## C DB backed by three Si atoms near the interface of SiO2 with the polar faces of 4H-SiC, interface model 2, 1.0 Å into the 4H-SiC from its (000-1) carbon-face interface with SiO2 (interface 2)
HSE06 results
remark: one site in one model; this method missed its lab check
isotropic C-13 hyperfine coupling of the atom with the largest spin density, charge state 0: 102.7 MHz

## C substituting for O, with F added, near the a-Al2O3/a-InGaZnO4 interface, in the amorphous InGaZnO4, 6.3 Å away from interface 2
HSE06 results
remark: one site in one model; this method missed its lab check
isotropic C-13 hyperfine coupling of the atom with the largest spin density, charge state +4: 515.7 MHz